Computed values

DFT (r2SCAN) run on Pt diffusion along the coincidence interface of Cu(111) with N-terminated TiN(111), matched at 4:3 surface cells, rotated by 30°, TiN strained by -2.4% and -2.4% (remark: this method missed its lab check; an idealized interface) finished: vacancy-mediated migration barrier of substitutional Pt on Cu sites along [-101], as an Pt–vacancy pair = 1.51 eV, vacancy-mediated migration barrier of substitutional Pt on Cu sites along [1-21], as an Pt–vacancy pair = 1.51 eV
DLPNO-CCSD(T)/CBS//B3LYP-D4 plus ωB97M-V/SMD solvation run on splitting of the Si–H bond of the silicon-mimicking cluster Si(SiH3)2(OH)-H by a water molecule with NH3 assisting in aqueous media, with 3 extra explicit water molecules and 1 M etchant, via an associative route (remark: this method missed its lab check; rough, as its top isn't a saddle) finished: activation free energy at 25 °C (largest rise from the reactants or any earlier minimum) = 88.6 kJ mol⁻¹, base-10 logarithm of the per-bond Eyring rate in s⁻¹ at 25 °C and an etchant concentration of 1 mol L⁻¹ = -2.7
ωB97X-D3(BJ) run on protolytic elimination of CH4 from AlH(CH3)Cl + H2 to form AlH2Cl in the gas phase finished: internuclear separation of the reacting Al–C bond in the first reactant = 1.94 Å, Mayer bond index for the Al-C bond that reacts in the first reactant = 1.10, Hirshfeld stockholder charge of the first reactant's aluminum atom = 0.55 e, H-H bond length (reacting bond, second reactant) = 0.76 Å, Mayer bond order (MBO) of the second reactant's reacting H–H bond = 1.00
r²SCAN+rVV10 run on regular In-O bond near the interface of Al2O3-covered In0.5Ga0.5As(001) (cation-terminated), 0.5 Å into the amorphous Al2O3 from interface 1, the upper cation-terminated (001) face of In0.5Ga0.5As against Al2O3, total charge 0, reaction: In-O + H2O → In-OH + H-O (remark: one path at one site in one model; the products have a lower arrangement; not checked against measurements) finished: FS energy referenced to the separated reactants, neutral site and gas-phase H2O = -0.06 eV
r²SCAN ΔSCF on r²SCAN+rVV10 geometries run on clean monoclinic HfO2(-111) slab, surface Hf atom (bonded to 6 O, and to N of the adsorbate; 1.4 Å below the adsorbate-free surface's top heavy atom; one of 2 alike) beside intact adsorbed benzotriazole, adsorbed at a surface density of 0.76 × 10¹⁴ per cm² (remark: its lab check passed, but had no case like this; at best metastable, as a reacted form is lower; less sure for a transition metal in a compound) finished: EB(Hf 4f7/2) − EB(substrate Hf 4f7/2) = 0.12 eV, initial-state contribution to the Hf 4f7/2 core-level shift relative to the substrate peak = 0.08 eV, core-hole screening contribution to the Hf 4f7/2 BE shift relative to the substrate signal = 0.04 eV
r²SCAN+rVV10 run on glassy SiO2 of low density, reaction Si-O + HCl → Si-Cl + H-O of one molecule with one Si-O bond, one 1.63 Å bond taken as typical, in a 127° Si–O–Si linkage with 4 O on the attacked Si and 2 Si on the leaving-group O, reactant state with the molecule nearby (remark: the glass is a bond-switching model) finished: Bader effective charge of the Si being attacked = 3.26 e, q_Bader(leaving O) = -1.62 e, partial charge (Bader) on the molecule's Cl = -0.35 e, transferred-H Bader charge = 0.35 e
r²SCAN+rVV10 run on Si(100)-(2×1), with one OH and one H on each dimer, and every OH on the same side of the row, loss peak (mostly the O-H stretch of OH bonded to Hf and Si) in the infrared difference spectrum (after less before, reacting groups only, field normal to the surface, 20 cm-1 line width) of the step O-H* + O-HfCl3* → (O)2HfCl2* + HCl (earlier: HfCl4 binds at O-H and loses Cl as HCl), 1.2 nm² cell (remark: the product may have lower forms) finished: harmonic frequency = 3706 1/cm
r²SCAN+rVV10 run on bare aluminum (111) substrate, gain peak (mostly the C-H stretch of CH bonded to two C and Ru) in the infrared difference spectrum (after less before, reacting groups only, field normal to the surface, 20 cm-1 line width) of the step RuCp2 → Ru(C5H5)* + C5H5*, 1.1 nm² supercell (remark: not checked against measurements; the product may have lower forms) finished: IR band strength gained per cell, quoted for a single line with the same peak height = 2.8 km/mol
optB88-vdW on rev-vdW-DF2 geometries run on bare tetragonal SrTiO3(001), SrO-ended, ordered monolayer of the carboxylic acid C7H6O2 (R-COOH → RCOO* + H*, R = phenyl, H* on a surface anion), molecular coverage 2.2 nm⁻², 2 per periodic cell (remark: not checked against measurements) finished: energy of reaction per attached molecule starting from the unfunctionalised substrate and the gas (negative if downhill) = -2.92 eV
DD-PBE0 on HSE06 geometries run on theta-Al2O3, substitutional F on the O site paired with substitutional F on the O site, charge -1, spin 1/2, on the O site with 3 Al at a mean 1.83 Å and the O site with 3 Al at a mean 1.79 Å, about C1 symmetry, nucleus: Al with 2 O at 1.83 to 1.87 Å, 1 F at 1.98 Å and 1 Al at 2.46 Å, with the most spin finished: N↑ − N↓ in the atom's Voronoi cell = 0.272 electrons
LAK on r²SCAN geometries run on gallium zinc oxide (amorphous, 1 Ga per 2 Zn), O atom (bonded to 1 Ga and 2 Zn; 2.33 Å from the defect) at interstitial H (charge +1; as a hydroxyl; nearest metals Zn at 2.5 Å, Zn at 2.5 Å, Zn at 2.5 Å, Zn at 2.8 Å and Zn at 2.8 Å) (remark: such values missed their lab check; a learned potential made the glass) finished: ¹⁷O quadrupole coupling C_Q (eQV_zz/h) = 4.07 MHz
DFT (r2SCAN) run on In-Ga-Zn oxide (amorphous, 1:4:1 metal atomic ratio), Zn atom (bonded to 4 O; to 5 O without the defect; 1.81 Å from the defect) at an O vacancy (charge 0; the missing O was bonded to 1 In, 1 Ga and 2 Zn; nearest metals Zn at 1.7 Å, In at 1.7 Å, Zn at 1.8 Å, Ga at 2.4 Å and Ga at 3.6 Å) (remark: such values missed their lab check; a learned potential made the glass; the sign means little, as η is near 1) finished: ⁶⁷Zn NQCC (C_Q) = -17.1 MHz, η (EFG) = 0.99
PBE0-D3(BJ)//ωB97X-D3(BJ) run on gas-phase dissociative ionization e⁻ + PtCpMe3 → PtMe3 + Cp⁺ + 2 e⁻ (remark: not checked against measurements) finished: thermodynamic threshold (T = 0 K) = 11.39 eV
PBEsol on HSE06 geometries run on monoclinic ZrO2, substitutional Cl on the O site paired with substitutional Si on the Zr site, charge 0, spin 1/2, on the O site with 3 Zr at a mean 2.09 Å, about C1 symmetry, nucleus: Cl with 1 Si at 2.35 Å, 2 Zr at 2.54 Å and 1 O at 2.70 Å, part of the defect, 2.54 Å from the atom with the most spin (remark: this charge is never the stable one) finished: eQV_zz/h for ³⁵Cl = -21.1 MHz, N↑ − N↓ in the atom's Voronoi cell = 0.009 electrons
hybrid DFT (HSE06) run on alpha-Ge, substitutional Cd, at the measured lattice, charge -1, spin 1/2, about Cs symmetry, nucleus: Ge with 4 Ge at 2.43 to 2.46 Å, 6.28 Å from the atom with the most spin (remark: probably depends on the cell's size; sensitive to the k-mesh) finished: N↑ − N↓ in the atom's Voronoi cell = 0.015 electrons, integrated s spin density inside the atomic PAW sphere = 0.001 electrons, site-projected net spin of p character (PAW sphere) = 0.009 electrons
hybrid DFT (HSE06) run on missing Al atom with 2 H atoms added, near the boundary of amorphous Al2O3 on amorphous InGaZnO4, 1.8 Å into the a-Al2O3 from interface 1 (remark: one site in one model) finished: total spin magnetic moment (q = +1) = 0.00 μB